Calculated properties

Formula	Space group	Method	Long-wave birefringence by independent particles	Long-wave refractive index by independent particles
CuLiCO3	Cmcm	r2SCAN+rVV10 with independent particles and HSE06's gap, at long wavelengths	0.233	1.87
In2HgSe2	P-6m2	r2SCAN+rVV10 with independent particles and HSE06's gap, at long wavelengths	0.273	2.78
InCdCl3	Pnma	r2SCAN+rVV10 with independent particles and HSE06's gap, at long wavelengths	0.046	2.09
PtCs2I6	Fm-3m	r2SCAN+rVV10 with independent particles and r2SCAN+rVV10's gap, at long wavelengths	0.000	2.56
RbBrCl4	C2/m	r2SCAN+rVV10 with independent particles and HSE06's gap, at long wavelengths	0.645	1.93
W3Se2S4	P-62m	r2SCAN+rVV10 with independent particles and HSE06's gap, at long wavelengths	0.713	3.15
MgCuBO3	P2_1/m	r2SCAN+rVV10 with independent particles and HSE06's gap, at long wavelengths	0.265	2.01
Cd2PCl2	P2_1/c	r2SCAN+rVV10 with independent particles and HSE06's gap, at long wavelengths	0.034	2.28
AlOBr	Pmmn	r2SCAN+rVV10 with independent particles and G0W0's gap, at long wavelengths	0.151	1.78
Al2GaAsSe3	Pmm2	r2SCAN+rVV10 with independent particles and HSE06's gap, at long wavelengths	0.026	2.57
Mo2Hg2O7	P-1	r2SCAN with independent particles and HSE06's gap, at long wavelengths	0.421	2.39
CdLi4P2	Pmm2	r2SCAN+rVV10 with independent particles and r2SCAN+rVV10's gap, at long wavelengths	0.052	2.92
NbTiSbO6	C2	r2SCAN with independent particles and HSE06's gap, at long wavelengths	0.085	2.36
SnCs2I4	I4/mmm	r2SCAN+rVV10 with independent particles and HSE06's gap, at long wavelengths	0.463	2.38
SnCaNa5Sb	R3m	r2SCAN+rVV10 with independent particles and r2SCAN+rVV10's gap, at long wavelengths	0.063	3.43
3R-InAgO2	-	r2SCAN+rVV10 with independent particles and HSE06's gap, at long wavelengths	0.085	2.16